Computed values

1. Ba2Ni2Zn (space group R-3m): r2SCAN+rVV10 second-highest principal plasma energy divided by the highest 1, solar absorptance of a flat surface 47 %, visible light transmission (VLT) at 10 nm film thickness 38 %, quasi-static Q_LSPR (−ε1/ε2) at 633 nm 0.00, reflectance at 633 nm 47 %, difference in reflectivity between polarization directions at a wavelength of 633 nm 18 points
2. FeIr4 (space group I4/m): r2SCAN shear modulus 177 GPa, modulus of elasticity 449 GPa
3. Mg5ZnO6 (space group #12), temperature: 300, mass of: Zn, mass: 112.4: Boltzmann equation in r2SCAN, with Zn's mass set to 112.4 κl,avg (300 K, BTE, r2SCAN, mass of one element modified) 14.98 W/(m·K), phonon thermal conductivity κph in the highest-κ direction at 300 K, from the Boltzmann equation with r2SCAN and a modified mass for one element 15.78 W/(m·K), lattice thermal conductivity along the least conductive direction at 300 K (BTE, r2SCAN, one element's atomic mass modified) 14.13 W/(m·K), κL,max/κL,min at 300 K (r²SCAN, BTE, mass of one element modified) 1.12, orientationally averaged lattice thermal conductivity κl at 300 K with monoisotopic elements and mass substitution on one species (Peierls–Boltzmann equation, r2SCAN) 15.63 W/(m·K), mean relative phonon linewidth at 300 K (BTE, r2SCAN, one element's mass changed) 1.19 %
4. Tl2TiS4 (space group #61): r2SCAN with the gap of HSE06, with independent particles film k at 193 nm 1.86, film n at 193 nm 2.03
5. chalcopyrite BeSiAs2: a model fitted to full electron-phonon transport (PBEsol, on bands fitted to HSE06's, with spin-orbit coupling) peak directionally averaged thermoelectric power factor for holes, predicted by a model fit to full matrix elements 35 μW/(cm K²)
6. Pb2PtO6(110) slab (space group #58): r2SCAN electron work function 6.80 eV
7. ZnAl5O8 (space group #216), wavelength: 633, thickness: 10: PBEsol difference in reflectivity between polarization directions at a wavelength of 633 nm 0 points, CIELAB a* − b* 20.8
8. SrCu2Sb2 (space group #129): r2SCAN+rVV10 calculated density 6.89 g/cc, cohesive energy 3.67 eV per atom, electronic DOS g(EF) 0.285 per eV per atom